Calculated properties

RbBeCl₃ (rubidium beryllium chloride) (C2/m), neutral Cl vacancy (V_Cl) (4-fold site), 30-atom cell, μ_i = μ_i(pure element)
functional: PET-OMat-S (machine-learned potential)
defect formation energy: 4.5 eV

Ba-Pt-In-Sn compound BaPt₂InSn (P-1), neutral C at an interstitial site (Cᵢ), 30-atom cell, μ_i = μ_i(pure element)
functional: DFT (r2SCAN)
defect formation energy: 2.2 eV

PbSn4Te5 (C2/m), neutral Sn vacancy (site 1 of 2), 30-atom cell, from the pure elements
functional: DFT-PBEsol
defect formation energy: 0.9 eV

Ag₅F₃Br₂ (C2/m), neutral Ag vacancy (V_Ag) (4-fold site), 30-atom cell, μ_i = μ_i(pure element)
functional: r²SCAN+D3(BJ)
remark: doubtful: it includes the strain energy of another functional's geometry
defect formation energy: 1.0 eV

NaBa₃Ru₂O₉ (sodium barium ruthenium oxide) (P-3m1), neutral Na-on-Ba antisite (Na_Ba) (site 1 of 2), 30-atom cell, μ_i = μ_i(pure element)
functional: r²SCAN+SOC
defect formation energy: 4.3 eV

Ni-Au-Cu compound Ni₂AuCu (I-4m2), neutral Au-on-Ni antisite (Au_Ni) (site 1 of 2), 32-atom cell, μ_i = μ_i(pure element)
functional: DFT-PBEsol
defect formation energy: 0.2 eV

TcSi (P213), neutral Si vacancy, 32-atom cell, Tc-rich
functional: hybrid DFT (HSE06)
remark: doubtful: it includes the strain energy of another functional's geometry
defect formation energy: 2.5 eV

Zr-Co-Ni-Zn compound ZrCoNiZn (F-43m), neutral Zr vacancy (V_Zr), 32-atom cell, μ_i = μ_i(pure element)
functional: MACE-MPA-0 (machine-learned potential)
defect formation energy: 3.1 eV